Calculated properties

[HISS] O vacancy with added N near the SiO2/Si(001) interface (model 3), d_int = 1.8 Å (in a-SiO2, from interface #1) (remark: one site in one model; one charge is only metastable; includes a wider rearrangement of the stack; the defect moves or rebonds away from this site; its depth differs with its charge; the same calculation in HSE06 missed its lab check): E_t − E_v (0/-1), Si = 1.49 eV